## Ti4SnC2Se (P-6m2), on the lattice of Zr4SnC2Se
DFT-r2SCAN results
remark: doubtful
phonon contribution to the c-axis resistivity at 300 K: 277.5 μΩ cm

## TiTa2Ru5Al2 (P4/mmm)
DFT-r2SCAN results
remark: doubtful
phonon contribution to the c-axis resistivity at 300 K: 106.5 μΩ cm